DFT results

We ran DFT (r2SCAN) on an ordered ZnSe₀.₂₅S₀.₇₅(110) slab (space group I4̄2m) and found that its surface energy is 0.5 J/m2.